rutile tin dioxide in #136, As_O center, charge +3, As relaxed off the site, like an interstitial beside a vacancy by r2SCAN meta-GGA => on-site force constant of As (softest direction) 18.5 eV/Å², on-site force constant of As (intermediate direction) 20.4 eV/Å², on-site force constant of As (stiffest direction) 21.4 eV/Å²
wurtzite gallium nitride, Asᵢ center, charge +3 by r2SCAN meta-GGA => on-site force constant of As (softest direction) 12.0 eV/Å², on-site force constant of As (intermediate direction) 16.8 eV/Å², on-site force constant of As (stiffest direction) 31.4 eV/Å²